TM run on PtCu₈ [I4/mmm], neutral Cᵢ center, 27-atom simulation cell, Cu-rich chemical potentials (remark: doubtful: it includes the strain energy of another functional's geometry) finished: defect formation energy = 2.64 eV